Na2Ca3H2(PO4)2 [P21/c] by HSE06 hybrid DFT => theoretical bandgap 5.67 eV
VHf7Al15BeO40 [No. 1] by r2SCAN0 => theoretical bandgap 4.64 eV
In4Ga3O9(AsO4) [R-3] by r2SCAN meta-GGA => theoretical bandgap 1.34 eV
Sr12Fe14O33 (strontium iron oxide) [No. 82] by r2SCAN+U => theoretical bandgap 1.71 eV
TaIrSi (tantalum iridium silicide) [No. 62] by HSE06 hybrid DFT => theoretical bandgap 0.00 eV
Nd8O9Se3 [P21/m] by r2SCAN meta-GGA (remark: 4f levels left out) => theoretical bandgap 2.92 eV
GaAlCl6 [P-31m] by r2SCAN+rVV10 => theoretical bandgap 4.37 eV
Fe3Co4Ge (iron cobalt germanide) [No. 123] by r2SCAN meta-GGA => theoretical bandgap 0.00 eV
ZnThAsN [No. 129] by r2SCANh => theoretical bandgap 1.18 eV
ordered Hf0.5Zr0.5O2 [No. 115] by HSE06 hybrid DFT => theoretical bandgap 5.96 eV
Lu2Mo3O12 (lutetium molybdenum oxide) [No. 60] by HSE06 hybrid DFT => theoretical bandgap 5.49 eV
Ru-Ta-In compound Ru2TaIn [No. 225] by r2SCANh => theoretical bandgap 0.36 eV
BaLaH2OF [P4/nmm] by HSE06 hybrid DFT => theoretical bandgap 3.45 eV
CaFe4Ga2 [P42/mnm] by r2SCAN meta-GGA => theoretical bandgap 0.00 eV
GeSi8C9 [No. 185] by DD-r2SCANH with spin-orbit coupling => theoretical bandgap 3.27 eV
WNbCsO5F2 [No. 4] by HSE06 hybrid DFT => theoretical bandgap 3.58 eV